DFT results

We ran HSE12 on CsCN (R3m, rhombohedral) and found that its computed energy band gap is 6.73 eV.

When CsBiSSe (R3m) (+1.6% biaxial strain in the (0001) plane, other dimensions held) is calculated with LDA, the computed energy band gap is 0.99 eV.

When BeOsSi (I4mm, tetragonal) is calculated with HSE06, the computed energy band gap is 1.21 eV.

When SnZnSeTe (Cc, monoclinic) is calculated with HSE06, the computed energy band gap is 0.61 eV.

When NaAlSe2 (I-42d, tetragonal) is calculated with HSE06, the computed energy band gap is 3.72 eV.

We ran r²SCAN on zinc blende MgSe (F-43m, cubic) (-3% isotropic strain within the (001) plane) and found that its computed energy band gap is 3.34 eV. In experiments on unstrained MgSe (zinc blende, F-43m), the band gap is 4.05 eV (300 K).

We ran evGW0@r2SCAN on SrGaSiH (P3m1) and found that its computed energy band gap is 1.08 eV.

When ordered Hg0.2Cd0.8Se (I-4, tetragonal) is calculated with GW (G₀W₀@PBE), the computed energy band gap is 0.89 eV.

We ran BEEF-vdW on Hf3Pt (Cmcm) and found that its computed energy band gap is 0.00 eV.

We ran HSE06 on BaLaNiSbO6 (Cm, monoclinic) (under 8 GPa) and found that its computed energy band gap is 4.11 eV.

When BeHg3Te4 (P-4m2, tetragonal) is calculated with B3LYP, the computed energy band gap is 0.81 eV.

When ordered Mg0.25Zn0.75Pt (I4/mmm, tetragonal) (+2.4% isotropic strain within the (100) plane) is calculated with SOGGA, the computed energy band gap is 0.00 eV.

When hcp Cr is calculated with PBEsol, the computed energy band gap is 0.00 eV. Experimentally, Cr (phase not stated) has a band gap of 0 eV (metallic, no gap).

When Cs2BaPb2Te4 (C2/m, monoclinic) is calculated with r²SCAN, the computed energy band gap is 1.12 eV.

We ran HSE06+D3(BJ) on C28H16S2 (P21/c, monoclinic) (under 4.5 GPa) and found that its computed energy band gap is 2.10 eV.

We ran HSE06 on Nb2Ni (P4/nmm, tetragonal) (cell parameters taken from Nb2Pd) and found that its computed energy band gap is 0.00 eV.